[PBEsol + transition-state theory with r2SCAN vibrations] Al6 Re1 (space group Cmcm), ideal stoichiometry (remark: the same calculation in r2SCAN missed its lab check on diffusion in compounds; a lower path may exist): activation energy for net-transport (non-tracer) diffusion of whole formula units along the c axis at 300 °C = 4.27 eV, log10[D_f.u. (cm² s⁻¹)] for net mass transport, not tracer diffusion, at 100 °C, ∥ c = -54.8, log10[D_f.u. (cm² s⁻¹)] for net mass transport, not tracer diffusion, at 300 °C, ∥ c = -34.6, log10[D_f.u. (cm² s⁻¹)] for net mass transport, not tracer diffusion, at 400 °C, ∥ c = -29.1